First-principles data

PBEsol+D3 run on Cd2HgS3 (space group Cmc21), (100) surface, 6.2 Å film (remark: doubtful: it includes the strain energy of another functional's geometry) finished: surface energy γ = 0.6 J m-2
SCAN+rVV10 run on ytterbium gold antimonide (YbAuSb) (space group No. 186) finished: electronic DOS in a window of about ±0.2 eV centered on the Fermi energy = 0.064 states/eV per atom
DFT-HSE06 run on CdHg4S2Se3 (100) (space group No. 44), 8.5 Å film finished: electron affinity (EA) = 4.5 eV
MACE-MPA-0 (machine-learned potential) run on AlBP2 (100) (space group No. 31), 15.5 Å film finished: surface energy γ = 0.4 J m-2